Calculated properties

Formula  Case  Functional  Remark  Lowest single-hop barrier (charge +2, the vacancy moves) [eV]
V_O in a-InGaZnO4  average over 4 sites, each O site surrounded by 2 In + 2 Zn  HSE  a learned potential made the glass; not checked against measurements  0.79